Ag6 Ga5 Mg1 [C2/m] was studied in DFT (r2SCAN), where its width of hyperbolic range equals 0.00 eV and its mean interband ε2 from 800 to 2500 nm equals 59.
Within DFT (r2SCAN), SrCaCu3 [Cmcm] is found to have a width of hyperbolic range of 0.00 eV and a mean interband ε2 from 800 to 2500 nm of 27.
D023 MnPd3 was studied in DFT (r2SCAN), where its width of hyperbolic range equals 0.00 eV and its mean interband ε2 from 800 to 2500 nm equals 49.
Within DFT (r2SCAN), ordered NiPdSn0.5Si0.5 [P4mm] is found to have a width of hyperbolic range of 0.00 eV and a mean interband ε2 from 800 to 2500 nm of 38.
Within DFT (r2SCAN), Ag1 Au3 La4 [Pmm2] is found to have a width of hyperbolic range of 0.00 eV and a mean interband ε2 from 800 to 2500 nm of 38.
Within DFT (r2SCAN), Ni1 Pd1 Zn2 [P4/mmm] is found to have a width of hyperbolic range of 0.00 eV and a mean interband ε2 from 800 to 2500 nm of 17.
Rh12 Sc1 Zr3 [P4/mmm] was studied in DFT (r2SCAN), where its width of hyperbolic range equals 0.00 eV and its mean interband ε2 from 800 to 2500 nm equals 48.
Fe3 Rh1 [P4/mmm] was studied in DFT (r2SCAN), where its width of hyperbolic range equals 0.00 eV and its mean interband ε2 from 800 to 2500 nm equals 38.